## Rh (space group Fm-3m, #225), solute Ru on the (111) surface, surface: vicinal (332) (unreconstructed), step: B (close-packed, triangular microfacet), terrace width: 12.3 Å, line density: 1 Ru/8.0 Å of step, site: substitutional Ru_Rh (top layer, mid-terrace)
LDA on rescaled PBEsol geometries results
Ru magnetic moment: 0.0 Bohr magnetons